{"formula": "Zr4AlC2Bi", "sg": "P-6m2", "xc": "r2SCAN", "Zr-4d N(EF) per eV per Zr atom": 0.37, "Al-3p N(EF) per eV per Al atom": 0.11, "C-2p N(EF) per eV per C atom": 0.038, "Bi-6s N(EF) per eV per Bi atom": 0.016, "Bi-6p N(EF) per eV per Bi atom": 0.36}